DFT results

r2SCAN run on hexagonal Ti5Si3(10-11) finished: work function Φ = 3.55 eV [observed: Ti5Si3 (P63/mcm): work function 3.71 eV]
r2SCAN run on Y3Cu (Pnma), (110) surface finished: work function Φ = 3.33 eV
r2SCAN run on Co3Ni (P63/mmc), (20-21) surface finished: work function Φ = 4.77 eV
r2SCAN run on Ti3V2Si3 (P63/mcm), (0001) surface finished: work function Φ = 3.68 eV
r2SCAN run on tetragonal AlCo4Mn3(104) (#139) finished: work function Φ = 4.26 eV
r2SCAN run on tetragonal GaFe7(112) (#139) finished: work function Φ = 4.14 eV
r2SCAN run on monoclinic IrSc3C4(010) (#12) finished: work function Φ = 1.99 eV
r2SCAN+rVV10 run on trigonal SnSiTe3(0001) (#162) finished: work function Φ = 4.91 eV
r2SCAN run on rhombohedral Sn2Co3Ti2(11-20) (#160) finished: work function Φ = 4.31 eV
r2SCAN run on Li3RhAl4 (Im-3m), (110) surface finished: work function Φ = 3.77 eV
r2SCAN run on tetragonal IrSr2N2(110) (#139) finished: work function Φ = 2.64 eV
r2SCAN run on orthorhombic Ni4CaP3(100) (#62), NM calculation finished: work function Φ = 4.57 eV
r2SCAN run on Co3Ga2Ge2 (Immm), (100) surface finished: work function Φ = 4.78 eV
PBEsol run on CoIn2 (Fddd), (011) surface, no spin finished: work function Φ = 4.25 eV
r2SCAN run on monoclinic V5TaC3(10-1) (#12) finished: work function Φ = 3.52 eV
r2SCAN run on monoclinic Pd3RaP2(40-1) (#12) finished: work function Φ = 3.94 eV